DFT results

With HSE06, we obtain for a substitutional S impurity complexed with a substitutional Ga impurity in Ge (net spin 1 μB at charge 0 and 0 μB at charge -1) (remark: it has rearranged away from the named sites; such energies were too low in their lab check) an optical ionization energy (vertical) for electron detrapping from charge -1 of 0.76 eV.
Calculations on a Ga atom (with a share of the trapped electrons; neighbours O at 1.85, 1.85 and 1.94 Å; nearest metal In at 2.70 Å; 1.68 Å from the defect) at an O vacancy with one H 2.5 Å away (charge -1; as H on metal; the missing O was bonded to 2 In, 1 Ga and 1 Zn; the metals nearest to the vacant site are In at 1.6 Å, Ga at 1.7 Å, Zn at 2.3 Å, In at 2.6 Å and In at 3.5 Å) in amorphous phase of In-Ga-Zn-O with 2:3:1 cation stoichiometry with r2SCAN (remark: a learned potential made the glass; metals trap two of the electrons, and in HSE06 such forms are almost never as stable as charge +1) yield a Δns in the atomic sphere relative to the same atom without the defect of 0.07.
With LAK on r²SCAN geometries, we obtain for an O atom (bonded to 3 In and 1 Zn; to 4 In and 1 Zn without the defect; 3.01 Å from the defect) at an O vacancy (charge 0; the missing O was bonded to 2 In and 2 Zn; nearest metals Zn at 1.5 Å, In at 1.9 Å, In at 2.0 Å, Zn at 2.9 Å and Zn at 3.5 Å) in amorphous phase of In-Ga-Zn-O with 5:1:3 cation stoichiometry (remark: such values missed their lab check; a learned potential made the glass; the structure isn't a minimum in HSE06) a ¹⁷O quadrupolar coupling constant C_Q of 2.79 MHz.
Calculations on Si-site C at the Σ11 symmetric tilt grain boundary with (113) boundary plane and [1-10] tilt axis in fluorite NiSi2 (one solute atom per 0.72 nm²) with r2SCAN (remark: not checked against measurements; the cut leaves faces that lie above the crystal's plain ones) yield a free-surface segregation energy from its most stable form, off the lattice sites beside an empty Si site, in bulk NiSi2 (negative if bound) (solute left where the cleavage finds it) of -0.96 eV.